| Crystal | Space group | Case | Method | Surface energy [J m-2] |
|---|---|---|---|---|
| Ti5TaCo6 | Cmmm | (010) surface, 6.3 Å film | DFT (PBEsol) | 2.02 |